Calculated properties

TiC (Fm-3m), cleavage on the (311) plane, cut between atomic planes 0.65 Å apart, with C outermost on one side and Ti on the other by r²SCAN (remark: not checked against measurements; may depend on the slab's thickness; r2SCAN probably overstates the clean faces' magnetism) => relaxed work of separation (both faces together, in the 1×1 cell) 6.27 J/m²